Relaxed structures from a DFT study of interstitial O near the interface of amorphous SiO2 on amorphous InGaZnO4

They can include metastable forms and reference structures, such as a clean host or a free molecule. Learned potentials proposed many of the starting structures, and made any amorphous part.

A periodic cell (Ga20In20O151Si35Zn20, charge -1, net moment 1 μB), relaxed in r2SCAN:
246
Lattice="11 0 0 0 11 0 0 0 26.3236" pbc="T T T"
O 6.867 4.554 0.026
O 4.754 10.313 0.038
Si 9.302 10.073 0.104
O 7.612 9.976 0.16
O 9.75 0.55 0.412
O 6.707 1.901 0.408
O 1.522 7.498 0.531
Zn 8.83 2.144 0.64
O 4.623 3.773 0.568
Zn 0.452 5.791 0.597
Ga 6.274 0.163 0.732
O 2.154 2.534 0.731
O 2.109 10.474 0.798
In 5.396 5.811 0.962
O 9.555 6.033 1.035
O 6.69 7.445 1.161
O 9.972 9.038 1.188
Ga 0.862 8.729 1.95
Zn 2.981 3.903 1.998
In 8.662 7.56 2.012
In 1.881 1.026 2.199
O 9.014 3.242 2.196
O 1.039 4.763 2.22
O 6.053 10.788 2.487
O 4.284 5.425 2.698
Zn 4.589 9.405 2.726
Ga 10.642 3.657 2.895
O 2.602 8.469 2.862
O 5.98 2.898 3.147
O 0.712 10.314 3.102
O 10.848 7.518 3.156
O 0.442 2.071 3.333
O 3.481 10.93 3.317
O 3.146 2.543 3.434
Zn 7.841 2.534 3.533
Ga 5.547 4.55 3.82
Zn 3.577 7.008 3.752
O 8.127 8.531 3.775
Zn 0.724 5.94 3.923
Zn 7.365 10.287 3.938
In 5.012 1.236 3.964
O 7.017 5.662 4.01
O 8.543 0.824 4.213
O 5.072 8.202 4.197
Ga 2.188 9.875 4.187
O 10.273 4.597 4.511
In 10.633 0.627 4.625
Zn 6.751 7.427 4.929
In 9.898 8.183 4.944
O 2.331 6.176 4.951
Ga 2.578 2.246 5.178
O 6.027 10.881 5.235
O 1.8 0.588 5.376
O 7.279 3.108 5.526
O 4.742 4.633 5.47
In 8.3 4.986 5.572
O 2.65 8.988 5.716
O 10.831 9.827 5.702
O 4.301 1.965 5.924
Zn 4.939 9.301 5.939
O 8.53 7.035 6.08
O 1.86 3.592 6.223
O 10.141 1.881 6.275
Zn 10.879 3.704 6.27
Ga 3.119 5.016 6.286
O 0.067 7.019 6.292
In 7.941 1.24 6.359
Ga 1.788 7.553 6.558
Ga 5.582 3.442 6.713
O 8.264 10.252 6.845
O 6.136 7.949 6.865
In 2.028 10.51 7.239
O 9.479 4.682 7.341
O 2.837 6.349 7.477
Zn 10.083 10.004 7.508
O 6.181 1.751 7.632
O 6.691 4.778 7.551
O 4.222 10.151 7.57
Ga 4.541 0.952 7.667
Ga 7.553 8.78 7.736
Ga 9.799 6.675 7.753
O 4.04 3.939 7.924
O 2.793 1.297 8.187
O 1.619 8.658 8.229
Zn 10.463 1.736 8.309
O 0.367 0.057 8.418
O 8.533 2.032 8.429
Zn 5.939 6.578 8.409
Ga 2.486 3.054 8.53
O 9.329 8.48 8.487
Ga 8.029 3.874 8.55
O 0.657 3.279 8.775
O 8.034 6.716 8.821
O 0.203 6.241 8.962
O 6.882 9.443 9.349
In 2.272 6.963 9.42
Ga 6.831 1.347 9.507
O 4.447 7.57 9.45
O 5.048 0.678 9.729
Ga 10.801 4.634 9.711
In 4.766 9.563 9.689
O 6.677 3.207 9.858
Zn 4.932 4.128 9.87
O 8.97 4.564 10.029
Zn 0.993 9.638 9.956
O 3.249 3.031 10.297
O 6.135 5.845 10.439
O 3.376 5.594 10.607
In 8.534 9.382 10.644
O 2.888 10.105 10.735
O 10.391 10.303 10.79
O 7.791 0.707 10.963
In 3.251 1.102 11.017
Ga 7.942 5.868 10.958
O 1.424 8.003 11.122
Ga 4.723 6.693 11.312
O 9.907 2.491 11.388
O 0.585 4.933 11.36
O 9.016 7.266 11.52
Zn 2.405 4.226 11.564
In 7.869 2.818 11.704
Ga 10.653 0.855 11.768
O 1.363 1.54 11.966
O 4.758 8.449 12.026
O 5.809 2.516 12.308
In 0.182 6.859 12.338
O 7.644 4.768 12.493
O 7.526 9.363 12.507
Zn 10.649 3.795 12.642
In 2.711 8.907 12.728
Zn 7.928 0.246 13.057
O 3.7 1.135 13.093
O 4.565 5.695 13.073
O 9.936 0.022 13.316
O 2.193 6.842 13.423
Zn 8.495 7.896 13.398
Ga 5.806 9.206 13.449
Si 5.232 1.552 13.518
O 2.468 4.138 13.494
O 6.022 0.116 13.584
O 10.253 5.473 13.636
O 10.373 8.362 13.616
O 8.264 2.088 13.835
In 6.055 4.249 13.828
O 1.361 10.114 13.761
Si 3.128 5.598 13.912
In 1.945 1.991 13.987
Si 10.805 9.855 14.084
O 10.897 2.628 14.156
O 6.765 7.861 14.415
O 4.124 9.23 14.474
O 5.26 2.549 14.765
Si 9.444 2.483 14.886
Si 9.756 5.397 15.172
O 8.695 6.608 15.45
O 9.056 3.968 15.454
O 6.335 5.382 15.465
O 3.423 5.64 15.502
Si 7.056 6.772 15.611
O 10.316 9.981 15.638
O 2.175 2.029 15.964
Si 4.085 9.702 16.041
O 9.639 1.493 16.147
O 0.047 5.566 16.124
O 5.38 10.638 16.259
O 2.762 10.513 16.485
O 7.887 10.666 16.598
Si 9.476 10.955 16.612
Si 3.615 5.109 17.018
Si 2.515 1.001 17.124
O 4.437 3.741 17.069
O 6.683 7.412 17.05
O 4.252 8.466 17.061
Si 6.505 0.179 17.264
O 6.357 1.788 17.411
Si 0.589 5.447 17.623
O 2.12 4.927 17.652
Si 5 2.521 17.936
Si 5.279 7.506 17.855
O 3.831 1.405 18.001
O 4.469 6.119 17.966
O 10.011 10.724 18.117
O 1.318 0.96 18.212
O 0.533 6.946 18.257
O 10.618 4.486 18.503
O 6.366 10.565 18.763
Si 10.963 0.677 19.007
O 10.094 2.017 19.289
O 5.716 8.08 19.321
O 5.36 3.075 19.427
O 2.554 8.069 19.591
Si 1.107 7.343 19.698
Si 10.358 3.523 19.772
Si 5.807 9.602 19.914
O 3.124 4.015 20.45
O 4.276 9.929 20.352
O 0.316 10.986 20.419
O 0.113 8.358 20.477
O 1.295 5.996 20.562
O 0.663 3.473 20.719
Si 4.705 3.827 20.676
O 9.117 4.056 20.696
O 5.29 5.327 20.884
Si 3.284 8.77 20.864
Si 1.766 4.561 21.104
Si 0.573 9.68 21.311
O 6.663 9.771 21.272
O 4.019 7.604 21.73
O 2.128 9.491 21.734
O 4.946 2.979 22.032
Si 5.013 6.38 22.078
Si 8.808 3.935 22.28
O 6.465 6.966 22.43
O 7.528 2.992 22.536
O 1.919 4.74 22.698
O 10.773 9.82 22.686
Si 6.705 10.339 22.806
O 6.037 0.81 22.928
O 8.886 8.016 22.855
Si 6.09 2.412 23.017
O 10.139 3.409 23.03
O 8.511 5.388 22.988
O 8.288 10.577 23.119
Si 7.84 6.856 23.227
O 4.38 5.55 23.347
Si 9.405 9.458 23.416
Si 2.921 5.068 23.909
O 6.051 9.326 23.857
O 5.77 2.91 24.528
Si 10.552 3.442 24.602
O 2.375 6.353 24.748
O 0.728 2.36 24.837
O 2.961 3.701 24.788
O 7.57 6.893 24.835
O 9.695 9.407 24.997
O 2.992 0.941 25.114
O 2.827 9.091 25.086
O 10.889 4.939 25.182
Si 2.241 2.379 25.439
O 9.125 3.175 25.365
In 8.694 5.271 25.692
Si 2.741 7.59 25.739
In 6.194 8.442 25.672
Si 3.153 10.492 25.892
Si 5.933 3.223 26.108
O 4.293 7.302 26.241

A periodic cell (Ga20In20O151Si35Zn20, charge -1, net moment 1 μB), relaxed in r2SCAN:
246
Lattice="11 0 0 0 11 0 0 0 26.3236" pbc="T T T"
O 7.598 9.96 0.123
Si 9.282 10.051 0.107
O 9.731 0.523 0.44
O 6.732 1.915 0.377
O 1.474 7.505 0.501
Zn 8.839 2.139 0.632
O 4.629 3.746 0.558
Zn 0.431 5.782 0.582
Ga 6.289 0.178 0.693
O 2.144 2.53 0.731
O 2.125 10.487 0.77
In 5.372 5.802 0.93
O 9.528 6.024 1.009
O 6.649 7.445 1.175
O 9.916 9.007 1.206
Zn 2.986 3.865 1.987
In 8.608 7.507 2.047
Ga 0.739 8.67 1.973
In 1.889 0.984 2.183
O 9.031 3.223 2.204
O 1.038 4.769 2.219
O 6.196 10.906 2.477
O 4.273 5.375 2.675
Ga 10.659 3.646 2.895
O 2.332 8.311 2.952
Zn 4.985 9.479 3.058
O 0.691 10.315 3.095
O 5.991 2.901 3.17
O 10.684 7.454 3.162
O 3.528 10.802 3.244
O 0.475 2.069 3.329
O 3.164 2.472 3.425
Zn 7.844 2.527 3.527
Zn 3.496 6.948 3.644
Ga 5.566 4.566 3.81
O 8.073 8.534 3.808
In 4.992 1.228 3.925
Zn 0.704 5.956 3.914
O 7.057 5.651 3.99
Ga 2.208 9.796 4.125
Zn 7.445 10.33 4.062
O 5.023 8.005 4.218
O 8.57 0.868 4.301
O 10.291 4.57 4.527
In 10.687 0.627 4.625
O 2.309 6.148 4.96
Zn 6.749 7.392 4.967
In 9.861 8.19 4.963
O 5.811 10.639 5.069
Ga 2.61 2.223 5.191
O 1.847 0.558 5.351
O 7.305 3.116 5.55
O 4.771 4.635 5.467
In 8.343 4.977 5.558
O 2.668 8.975 5.72
O 10.826 9.826 5.709
O 4.358 1.954 5.915
Zn 4.809 9.168 5.991
O 8.517 7.016 6.1
O 1.909 3.576 6.234
O 10.248 1.889 6.306
Zn 10.931 3.733 6.296
Ga 3.147 5.021 6.272
O 0.051 7.033 6.299
In 8.104 1.353 6.442
Ga 1.783 7.535 6.546
Ga 5.615 3.436 6.711
O 8.239 10.301 6.779
O 6.135 7.943 6.894
In 2.029 10.505 7.226
O 9.5 4.69 7.352
O 2.833 6.336 7.479
Zn 10.071 10.012 7.502
O 6.232 1.693 7.629
O 6.709 4.773 7.566
O 4.211 10.138 7.61
Ga 4.561 0.935 7.657
Ga 7.506 8.878 7.719
Ga 9.776 6.694 7.76
O 4.087 3.934 7.925
O 2.803 1.31 8.14
O 1.62 8.655 8.222
O 0.371 0.045 8.421
Zn 10.537 1.757 8.366
Zn 5.977 6.574 8.43
O 8.602 2.064 8.461
Ga 2.521 3.065 8.515
O 9.264 8.51 8.46
Ga 8.049 3.89 8.57
O 0.695 3.32 8.775
O 8.047 6.694 8.875
O 0.187 6.283 8.973
O 6.869 9.514 9.345
In 2.278 6.974 9.417
Ga 6.812 1.331 9.521
O 4.462 7.573 9.457
O 5.026 0.694 9.738
Ga 10.812 4.665 9.707
In 4.749 9.57 9.715
O 6.692 3.194 9.854
Zn 4.95 4.126 9.871
Zn 0.994 9.64 9.954
O 8.985 4.567 10.051
O 3.258 3.037 10.293
O 6.135 5.832 10.455
O 3.371 5.603 10.606
In 8.528 9.394 10.645
O 2.878 10.118 10.749
O 10.391 10.306 10.792
O 7.792 0.708 10.964
In 3.25 1.116 11.03
Ga 7.95 5.877 10.968
O 1.426 8.011 11.123
Ga 4.72 6.696 11.312
O 9.912 2.486 11.388
O 0.588 4.944 11.36
O 9.017 7.281 11.529
Zn 2.407 4.231 11.558
In 7.875 2.82 11.704
Ga 10.656 0.853 11.778
O 1.362 1.549 11.972
O 4.756 8.458 12.023
O 5.809 2.519 12.305
In 0.182 6.868 12.341
O 7.652 4.769 12.498
O 7.522 9.369 12.506
Zn 10.65 3.8 12.635
In 2.706 8.913 12.733
Zn 7.927 0.249 13.067
O 3.699 1.146 13.103
O 4.564 5.702 13.072
O 9.933 0.023 13.322
O 2.192 6.848 13.424
Zn 8.496 7.908 13.407
Si 5.234 1.561 13.52
O 2.468 4.143 13.49
Ga 5.801 9.213 13.451
O 6.019 0.123 13.584
O 10.254 5.478 13.633
O 10.375 8.367 13.627
O 8.263 2.092 13.834
In 6.057 4.258 13.826
O 1.359 10.124 13.765
Si 3.126 5.604 13.91
In 1.943 2.003 13.995
Si 10.806 9.861 14.094
O 10.894 2.636 14.154
O 6.759 7.871 14.416
O 4.117 9.237 14.473
O 5.268 2.559 14.765
Si 9.441 2.492 14.886
Si 9.753 5.406 15.168
O 8.69 6.617 15.44
O 9.052 3.977 15.451
O 6.33 5.39 15.463
O 3.419 5.644 15.5
Si 7.051 6.78 15.609
O 10.32 9.991 15.648
O 2.166 2.034 15.971
Si 4.078 9.707 16.042
O 9.637 1.503 16.147
O 0.04 5.578 16.124
O 5.376 10.641 16.254
O 2.756 10.518 16.488
O 7.884 10.674 16.588
Si 9.473 10.966 16.615
Si 3.609 5.112 17.016
Si 2.508 1.005 17.131
O 4.429 3.742 17.063
O 6.679 7.416 17.05
O 4.248 8.467 17.056
Si 6.502 0.182 17.259
O 6.352 1.79 17.403
O 2.113 4.929 17.646
Si 0.585 5.459 17.623
Si 4.996 2.525 17.931
Si 5.274 7.509 17.854
O 3.827 1.408 18.002
O 4.464 6.121 17.963
O 9.998 10.739 18.124
O 1.31 0.963 18.218
O 0.542 6.959 18.252
O 10.607 4.505 18.504
O 6.367 10.565 18.755
Si 10.952 0.691 19.014
O 10.085 2.033 19.289
O 5.71 8.083 19.319
O 5.364 3.084 19.417
O 2.562 8.087 19.588
Si 1.117 7.355 19.694
Si 10.346 3.541 19.773
Si 5.815 9.604 19.913
O 3.114 3.997 20.427
O 4.289 9.939 20.362
O 0.301 10.997 20.425
O 0.12 8.365 20.474
O 1.312 6.004 20.551
O 0.651 3.487 20.717
Si 4.694 3.826 20.665
O 9.109 4.079 20.7
O 5.262 5.332 20.877
Si 3.287 8.784 20.868
Si 1.769 4.564 21.093
Si 0.571 9.688 21.312
O 6.687 9.768 21.259
O 4.015 7.613 21.733
O 2.129 9.51 21.729
O 4.939 2.973 22.016
Si 5.006 6.385 22.075
Si 8.801 3.94 22.283
O 6.469 6.956 22.402
O 7.521 2.994 22.524
O 1.93 4.737 22.684
O 10.771 9.816 22.687
Si 6.708 10.328 22.799
O 6.04 0.803 22.905
O 8.889 8.008 22.862
Si 6.084 2.404 22.997
O 10.132 3.406 23.024
O 8.501 5.384 23.02
O 8.286 10.566 23.137
Si 7.825 6.863 23.231
O 4.38 5.558 23.35
Si 9.408 9.45 23.427
O 6.041 9.307 23.831
Si 2.914 5.084 23.905
O 5.754 2.898 24.506
Si 10.553 3.439 24.594
O 2.355 6.378 24.718
O 0.731 2.36 24.829
O 2.948 3.727 24.799
O 7.537 6.909 24.834
O 9.714 9.398 25.006
O 3.009 0.962 25.099
O 2.836 9.102 25.074
O 10.89 4.939 25.164
Si 2.244 2.387 25.436
O 9.131 3.171 25.363
In 8.685 5.275 25.655
Si 2.709 7.605 25.729
In 6.148 8.453 25.672
Si 3.173 10.507 25.877
Si 5.937 3.221 26.08
O 4.259 7.294 26.235
O 6.852 4.566 26.307
O 4.785 10.338 26.307

A periodic cell (Ga20In20O151Si35Zn20), relaxed in r2SCAN:
246
Lattice="11 0 0 0 11 0 0 0 26.3236" pbc="T T T"
Si 9.309 10.055 0.11
O 4.737 10.271 0.078
O 7.618 9.951 0.166
O 6.717 1.87 0.39
O 9.759 0.526 0.45
O 1.532 7.456 0.515
Zn 8.83 2.123 0.601
O 4.64 3.732 0.557
Zn 0.449 5.757 0.577
Ga 6.276 0.137 0.724
O 2.154 2.494 0.719
O 2.077 10.421 0.796
In 5.408 5.778 0.927
O 9.546 5.993 1
O 6.661 7.44 1.152
O 9.983 9.009 1.183
In 8.643 7.532 1.941
Ga 0.887 8.693 1.909
Zn 2.993 3.861 1.965
In 1.875 0.989 2.184
O 9.025 3.198 2.187
O 1.048 4.714 2.195
O 6.062 10.768 2.487
O 4.289 5.38 2.663
Zn 4.605 9.36 2.663
O 2.659 8.435 2.824
Ga 10.671 3.592 2.853
O 5.996 2.827 3.145
O 10.904 7.46 3.105
O 0.711 10.234 3.133
O 0.434 1.998 3.326
O 3.496 10.904 3.284
O 3.136 2.515 3.427
Zn 7.846 2.428 3.471
Zn 3.632 6.97 3.714
O 8.146 8.511 3.719
Ga 5.539 4.488 3.774
O 7.006 5.608 3.904
Zn 0.776 5.893 3.898
Zn 7.36 10.245 3.909
In 5.017 1.185 3.972
Ga 2.233 9.831 4.142
O 8.542 0.775 4.25
O 5.116 8.182 4.184
O 10.338 4.504 4.491
In 10.639 0.566 4.646
In 9.937 8.174 4.836
O 2.395 6.131 4.923
Zn 6.793 7.365 4.874
Ga 2.571 2.202 5.165
O 6.07 10.843 5.261
O 1.781 0.543 5.366
O 4.759 4.591 5.438
In 8.367 4.89 5.365
O 7.263 3.099 5.559
O 2.699 8.986 5.685
O 10.728 9.788 5.787
O 4.292 1.918 5.898
O 8.601 6.901 5.893
Zn 4.918 9.268 5.912
O 0.189 6.985 6.117
O 1.858 3.55 6.239
O 10.114 1.794 6.313
Zn 10.872 3.583 6.272
Ga 3.14 4.973 6.265
In 7.924 1.216 6.373
Ga 1.894 7.531 6.519
Ga 5.605 3.461 6.707
O 6.115 7.864 6.861
O 8.224 10.272 7.092
O 9.442 4.651 7.248
In 1.994 10.48 7.238
O 2.995 6.363 7.441
Ga 10.002 6.466 7.453
Ga 4.505 0.941 7.637
O 6.145 1.768 7.625
O 6.598 4.856 7.622
Zn 10.062 9.957 7.617
O 4.238 10.126 7.572
Ga 7.352 8.84 7.788
O 4.003 3.897 7.888
O 2.751 1.274 8.126
O 1.597 8.612 8.158
Zn 5.63 6.539 8.334
Zn 10.383 1.687 8.38
O 8.482 2.138 8.439
O 8.819 7.681 8.373
O 0.369 0.045 8.479
Ga 2.406 3.022 8.46
Ga 7.951 3.959 8.579
O 0.577 3.25 8.758
O 0.32 6.135 8.773
O 9.606 8.696 9.119
In 2.269 6.95 9.396
Ga 6.748 1.444 9.465
O 4.351 7.608 9.467
O 6.791 9.304 9.468
O 4.978 0.721 9.712
Ga 10.774 4.649 9.689
In 4.705 9.603 9.74
Zn 4.831 4.096 9.83
O 6.613 3.286 9.912
O 8.932 4.832 9.904
Zn 0.896 9.641 9.99
O 3.139 3.02 10.242
O 6.285 6.11 10.389
O 3.48 5.543 10.568
In 8.433 9.645 10.778
O 2.827 10.128 10.758
O 7.689 0.714 10.864
O 10.384 10.426 10.91
In 3.17 1.128 11.028
O 1.393 7.992 11.075
Ga 7.931 5.824 11.176
O 0.552 4.978 11.328
Ga 4.777 6.725 11.293
O 9.806 2.554 11.419
Zn 2.369 4.248 11.532
O 8.993 7.23 11.657
In 7.766 2.679 11.803
Ga 10.636 0.955 11.876
O 1.323 1.684 12.009
O 4.76 8.497 12.01
O 5.724 2.489 12.338
In 0.132 6.91 12.338
Zn 10.598 3.853 12.642
O 7.598 4.649 12.563
In 2.697 8.931 12.723
O 7.574 9.459 12.68
O 3.632 1.093 13.103
O 4.58 5.734 13.062
O 9.942 0.087 13.434
O 2.193 6.875 13.388
Si 5.147 1.528 13.545
O 2.476 4.18 13.463
Zn 8.507 7.91 13.48
Ga 5.776 9.204 13.478
Zn 7.942 0.2 13.56
O 5.975 0.123 13.653
O 10.251 5.502 13.656
O 10.392 8.408 13.665
O 1.372 10.159 13.752
In 5.971 4.229 13.887
Si 3.132 5.641 13.89
In 1.94 2.073 14.027
O 8.226 2.099 13.971
Si 10.836 9.891 14.141
O 10.868 2.681 14.158
O 6.696 7.805 14.383
O 4.102 9.219 14.486
O 5.142 2.536 14.783
Si 9.458 2.535 14.963
Si 9.756 5.447 15.194
O 8.667 6.648 15.427
O 9.074 4.018 15.518
O 6.345 5.346 15.507
O 3.433 5.652 15.48
Si 7.02 6.764 15.609
O 10.373 10.012 15.705
O 2.12 2.063 16.003
O 0.041 5.659 16.136
Si 4.066 9.703 16.053
O 9.698 1.534 16.206
O 5.389 10.6 16.271
O 2.757 10.546 16.464
O 7.902 10.727 16.517
Si 9.503 10.99 16.652
Si 3.607 5.12 17.007
O 6.647 7.441 17.026
Si 2.49 1.014 17.14
O 4.42 3.746 17.059
O 4.205 8.47 17.079
Si 6.516 0.181 17.251
O 6.336 1.786 17.387
O 2.11 4.947 17.628
Si 0.59 5.497 17.632
Si 4.987 2.529 17.928
Si 5.255 7.518 17.857
O 3.814 1.417 18.006
O 4.464 6.121 17.957
O 1.296 0.925 18.226
O 9.956 10.746 18.176
O 0.564 6.986 18.28
O 10.609 4.529 18.493
O 6.431 10.553 18.745
Si 10.942 0.696 19.044
O 10.089 2.053 19.285
O 5.719 8.085 19.313
O 5.375 3.091 19.408
O 2.594 8.096 19.61
Si 1.147 7.372 19.721
Si 10.355 3.561 19.76
Si 5.848 9.604 19.906
O 3.13 4.007 20.415
O 4.324 9.956 20.354
O 0.295 0.022 20.462
O 0.154 8.386 20.499
O 1.336 6.017 20.574
O 0.665 3.499 20.694
Si 4.711 3.839 20.656
O 9.122 4.098 20.692
O 5.275 5.348 20.87
Si 3.322 8.808 20.879
Si 1.785 4.564 21.087
Si 0.602 9.711 21.334
O 6.712 9.751 21.259
O 2.167 9.55 21.733
O 4.047 7.638 21.754
O 4.956 2.99 22.012
Si 5.021 6.39 22.077
Si 8.822 3.941 22.273
O 6.484 6.95 22.426
O 7.536 3.006 22.521
O 1.943 4.7 22.683
O 10.809 9.816 22.717
Si 6.732 10.338 22.787
O 6.059 0.809 22.873
O 8.905 8.014 22.856
Si 6.101 2.408 22.985
O 10.153 3.392 23.006
O 8.537 5.382 23.025
O 8.311 10.576 23.12
Si 7.856 6.858 23.228
O 4.391 5.545 23.342
Si 9.427 9.456 23.42
O 6.06 9.344 23.849
Si 2.937 5.036 23.895
O 5.773 2.874 24.506
Si 10.568 3.407 24.576
O 2.371 6.315 24.733
O 0.741 2.323 24.814
O 2.976 3.668 24.78
O 7.577 6.897 24.836
O 9.703 9.401 25.003
O 2.997 0.899 25.124
O 2.828 9.057 25.08
O 10.903 4.901 25.167
O 9.137 3.138 25.333
Si 2.25 2.345 25.424
In 8.705 5.24 25.636
In 6.188 8.426 25.646
Si 2.746 7.549 25.718
Si 3.142 10.45 25.897
Si 5.943 3.191 26.081
O 4.3 7.264 26.211
O 6.878 4.524 26.316

A periodic cell (Ga20In20O151Si35Zn20, charge +2), relaxed in r2SCAN:
246
Lattice="11 0 0 0 11 0 0 0 26.3236" pbc="T T T"
O 6.888 4.481 0.135
Si 9.293 10.03 0.098
O 7.598 9.921 0.182
O 4.565 10.259 0.337
O 9.747 0.499 0.44
O 6.666 1.836 0.351
Zn 8.789 2.076 0.522
Zn 0.495 5.759 0.494
O 4.598 3.74 0.566
O 1.558 7.435 0.554
Ga 6.229 0.104 0.68
O 2.066 2.477 0.709
O 1.894 10.36 0.82
In 5.418 5.771 0.953
O 9.62 5.957 1.097
O 6.761 7.373 1.157
O 9.987 9.004 1.181
Zn 3.007 3.856 1.904
Ga 0.875 8.776 1.853
In 8.724 7.513 2.03
O 9.064 3.179 2.093
In 1.804 1.016 2.175
O 1.097 4.742 2.151
Zn 4.53 9.474 2.472
O 6.07 10.87 2.476
O 4.306 5.428 2.685
Ga 10.674 3.656 2.775
O 2.599 8.486 2.823
O 6.024 2.924 3.136
O 10.884 7.563 3.166
O 0.65 10.291 3.201
O 3.453 10.963 3.249
O 0.473 2.111 3.393
O 3.163 2.548 3.379
Zn 7.868 2.504 3.4
Zn 3.66 7.043 3.623
Zn 0.81 5.963 3.744
Ga 5.57 4.569 3.795
O 8.182 8.582 3.774
Zn 7.376 10.325 3.818
In 4.995 1.27 3.899
O 7.018 5.734 3.921
O 5.077 8.341 4.079
Ga 2.228 9.877 4.117
O 8.571 0.852 4.222
O 10.291 4.652 4.371
In 10.65 0.635 4.659
Zn 6.744 7.495 4.785
O 2.414 6.167 4.873
In 9.983 8.299 4.924
Ga 2.531 2.259 5.099
O 6.123 10.983 5.211
O 1.777 0.586 5.382
In 8.378 5.041 5.38
O 7.283 3.241 5.533
O 4.778 4.691 5.455
O 2.636 9.045 5.69
Zn 4.962 9.421 5.798
O 4.248 1.989 5.853
Zn 10.874 3.724 6.041
O 8.653 7.029 6.019
O 10.683 9.94 5.986
O 1.811 3.638 6.105
O 0.244 7.134 6.212
In 7.865 1.287 6.261
O 10.152 1.926 6.267
Ga 3.14 4.945 6.292
Ga 2.016 7.442 6.266
Ga 5.625 3.532 6.676
O 6.082 7.929 6.735
O 9.511 4.735 7.227
In 1.955 10.508 7.21
O 8.078 10.437 7.262
O 3.083 6.462 7.403
O 6.114 1.862 7.53
Ga 10.035 6.564 7.502
O 4.228 10.197 7.458
Ga 4.466 1.022 7.571
O 6.524 4.93 7.68
Ga 7.343 8.826 7.723
Zn 9.919 10.155 7.751
O 3.942 3.961 7.873
O 2.695 1.302 8.131
Zn 5.332 6.605 8.088
Zn 10.355 2.164 8.227
O 8.449 2.253 8.278
O 8.932 7.897 8.395
O 1.692 8.916 8.476
Ga 7.929 4.04 8.561
O 0.107 0.416 8.677
Ga 2.493 3.034 8.656
O 0.325 6.258 8.856
O 0.691 3.387 8.956
Ga 6.865 1.398 9.275
O 9.633 8.883 9.261
In 2.243 7.025 9.409
O 6.668 9.078 9.408
O 4.335 7.599 9.498
O 5.078 0.717 9.555
In 4.653 9.627 9.581
Ga 10.766 4.787 9.793
O 8.907 4.973 9.837
O 6.731 3.189 9.926
Zn 5.013 4.176 9.879
O 0.022 0.056 10.111
Zn 1.354 9.684 10.25
O 3.411 3.097 10.319
O 6.041 5.791 10.506
O 7.859 0.556 10.591
O 3.204 5.698 10.759
In 8.171 9.415 10.802
O 3.134 10.273 10.996
In 3.701 1.263 11.25
Ga 7.772 5.724 11.156
O 9.796 2.708 11.289
O 1.564 8.088 11.283
Ga 4.671 6.71 11.366
O 0.484 5.029 11.473
Ga 10.927 1.315 11.61
Zn 2.301 4.151 11.601
O 8.558 7.295 11.554
In 7.738 2.412 11.751
O 1.606 1.952 11.974
O 5.679 1.969 12.169
O 4.875 8.407 12.181
O 7.707 4.439 12.528
In 0.508 6.855 12.586
O 10.166 10.93 12.586
Zn 10.239 4.034 12.672
O 7.646 9.49 12.789
In 2.903 9.026 12.91
O 4.694 5.671 13.147
O 3.692 1.048 13.425
Zn 8.576 7.809 13.434
O 10.437 8.422 13.473
O 2.52 4.229 13.556
O 2.372 6.919 13.582
Ga 5.882 9.136 13.649
Si 5.273 1.415 13.675
O 10.112 5.708 13.714
Si 10.836 9.97 13.746
Zn 8.098 0.06 13.756
O 1.412 10.199 13.783
O 6.085 0.032 13.944
O 8.363 1.936 13.884
O 10.864 2.712 14.036
In 6.207 4.378 14.022
Si 3.272 5.619 14.004
In 1.986 2.18 14.097
O 6.919 7.812 14.529
O 5.509 2.611 14.698
O 4.206 9.164 14.658
Si 9.493 2.555 14.904
O 9.906 10.34 15.079
Si 9.781 5.47 15.298
O 9.008 4.037 15.361
O 3.583 5.655 15.578
O 6.483 5.428 15.679
O 8.813 6.671 15.794
Si 7.17 6.84 15.831
O 2.133 2.09 16.073
O 0.163 5.434 16.109
O 9.712 1.647 16.209
Si 4.11 9.688 16.219
Si 9.5 0.071 16.5
O 2.798 10.571 16.521
O 5.429 10.571 16.47
O 7.936 10.763 16.691
O 4.552 3.732 17.055
Si 3.72 5.098 17.094
Si 2.572 1.048 17.2
O 6.672 7.556 17.175
O 4.183 8.456 17.25
Si 6.551 0.18 17.435
O 6.43 1.792 17.503
Si 0.668 5.344 17.646
O 2.217 4.889 17.675
O 10.325 10.624 17.792
O 3.917 1.436 18.024
Si 5.08 2.552 18.002
Si 5.273 7.525 18.005
O 4.561 6.085 18.066
O 0.53 6.835 18.276
O 1.459 0.99 18.36
O 10.696 4.322 18.44
Si 0.03 0.575 18.922
O 6.433 10.565 18.929
O 10.082 1.863 19.179
O 5.41 3.143 19.471
O 5.718 8.073 19.467
Si 10.381 3.359 19.705
Si 1.06 7.225 19.747
O 2.505 7.964 19.661
Si 5.768 9.603 20.043
O 0.202 10.806 20.309
O 3.119 3.99 20.45
O 4.203 9.902 20.367
O 0.051 8.212 20.537
O 9.121 3.902 20.585
O 1.207 5.855 20.576
O 0.671 3.305 20.681
Si 4.698 3.859 20.713
O 5.264 5.364 20.938
Si 3.216 8.739 20.904
Si 1.727 4.434 21.11
Si 0.487 9.584 21.299
O 6.554 9.756 21.436
O 2.042 9.464 21.741
O 3.957 7.613 21.819
O 4.92 2.989 22.054
Si 4.954 6.389 22.145
Si 8.79 3.888 22.167
O 7.516 2.955 22.488
O 6.373 7.002 22.578
O 1.876 4.62 22.71
O 8.482 5.382 22.747
O 10.677 9.832 22.654
O 8.815 8.018 22.848
Si 6.621 10.363 22.944
O 5.974 0.839 23.031
Si 6.079 2.438 23.023
O 10.117 3.404 22.96
Si 7.838 6.79 23.178
O 8.206 10.565 23.251
O 4.321 5.502 23.375
Si 9.345 9.442 23.427
Si 2.882 4.965 23.913
O 5.92 9.428 24.049
O 5.788 3.004 24.519
Si 10.51 3.396 24.526
O 0.668 2.296 24.789
O 2.938 3.587 24.785
O 2.345 6.23 24.808
O 7.65 6.757 24.814
O 9.681 9.347 25.005
O 2.803 9.011 25.122
O 2.906 0.828 25.179
O 10.849 4.879 25.156
O 9.074 3.129 25.282
Si 2.168 2.292 25.414
In 6.313 8.29 25.643
Si 2.762 7.495 25.742
In 8.71 5.191 25.772
Si 3.034 10.394 25.964
Si 5.917 3.197 26.108
O 4.329 7.24 26.223
